First-principles data

C6H10O5 (space group C2) | r2SCAN+rVV10 shifted to the HSE06 gap | onset of direct absorption at 1 per μm 6.10 eV | computed onset above band gap 0.10 eV | onset of direct absorption at 10 per μm 6.96 eV | direct absorption at 589 nm 0.00 per μm | efficiency of an ideal solar cell 0.5 μm thick by direct absorption 0.0 %
Ca6RhAg2 (space group P-62m) | r²SCAN | absorption of a small sphere in water (400 to 700 nm) 39 μm²/μm³ | absorption of a small sphere in water (700 to 1350 nm) 5.8 μm²/μm³
La4Bi2AsS (space group Imma) | r2SCAN+rVV10 | electrons per atom (filled shells, La 5d) 2.0 | electrons per atom (filled shells, La 4f) 0.2 | band centre from the Fermi level (filled shells, La 4f) -1.84 eV | electrons per atom (filled shells, Bi 6s) 1.6 | band centre from the Fermi level (filled shells, Bi 6s) -10.56 eV | electrons per atom (filled shells, Bi 6p) 3.6
C7H4BrF2NO (space group P212121) | r2SCAN+rVV10 | electron density of states mass 5.4 m_e | effective density of conduction states at 300 K 3.1e+20 per cm³ | distance to the next conduction band 0.00 eV | hole mass 11 m_e | hole density of states mass 16 m_e | effective density of valence states at 300 K 1.6e+21 per cm³
V2Zn (space group P21/m) | r²SCAN | mean Bader basin volume (V) 13.1 Å³ | mean Bader basin volume (Zn) 15.4 Å³
Ca3AuZn2 (space group P4/mmm) | r²SCAN | states at Fermi level with spin-orbit coupling 0.60 per eV per atom
ErNiGa (space group Pnma) | r²SCAN | elastic constant (C11) 152 GPa | elastic constant (C12) 49.8 GPa | elastic constant (C13) 81.8 GPa | elastic constant (C22) 180 GPa | elastic constant (C23) 104 GPa | elastic constant (C33) 151 GPa
Fe6OF11 (space group Cm) | r2SCAN+U | electron density of states mass 22 m_e | effective density of conduction states at 300 K 2.5e+21 per cm³ | distance to the next conduction band of its spin 0.08 eV | distance to the conduction bottom of the other spin 1.70 eV | hole density of states mass 28 m_e | effective density of valence states at 300 K 3.7e+21 per cm³
Au5Ge (space group C2) | r²SCAN | states at Fermi level with spin-orbit coupling 0.28 per eV per atom
Cs2PbI3Cl (space group Immm) | r2SCAN shifted to the HSE06 gap+SOC | refractive index at long wavelengths 2.06 | electronic permittivity 4.23 | refractive index at 589 nm 2.12 | birefringence at long wavelengths 0.296 | birefringence at 589 nm 0.379 | onset of direct absorption at 1 per μm 1.75 eV
NbCuGe (space group P4/nmm) | r²SCAN | mean interband ε2 from 800 to 2500 nm 41
Ti3Nb2Al3 (space group Immm) | r²SCAN | elastic constant (C44) 94.6 GPa | elastic constant (C55) 84.4 GPa | elastic constant (C66) 124 GPa
TiPt4Al3 (space group Pmma) | r²SCAN | formation energy -1.0 eV per atom
Hf3Ni2Ge3 (space group Cmcm) | r²SCAN | mean Bader charge (Hf) 1.47 e | mean Bader charge (Ni) -0.66 e | mean Bader charge (Ge) -1.03 e
MnPdCu2 (space group P4/mmm) | r²SCAN | interband ε2 (0.5 eV) 66 | interband ε2 (0.75 eV) 30 | interband ε2 (1 eV) 26 | interband ε2 (1.25 eV) 32 | interband ε2 (1.5 eV) 25 | interband ε2 (2 eV) 22
Mg12PdIn3 (space group P4/mmm) | r²SCAN | permittivity at 633 nm (ε1) -27 | permittivity at 633 nm (ε2) 14